Q: What does r²SCAN+rVV10 give for the reaction O-H* + Ru(EtCp)2 → O-Ru(EtCp)* + EtCpH (Ru(EtCp)2 = bis(ethylcyclopentadienyl)ruthenium) at a full inhibitor layer of (diethylamino)trimethylsilane (bound by SiMe3(NEt2) + H* → SiC3H9* + C4H11N; 0.7 per nm²) on methylated amorphous SiO2 as a model for SiOCH, with 2.8 Si–CH3 nm⁻² and 1.4 OH nm⁻² (1.45 nm² cell) (remark: one patch of a glass that a learned potential made; the slab may have a lower form)?
A: The Bader charge of the reacting O atom at the transition state is -1.44 e, the Bader charge of the reacting H atom at the transition state is 0.42 e, the Bader charge of the reacting Ru atom at the transition state is 0.81 e and the Bader charge of the reacting C atom at the transition state is -0.18 e.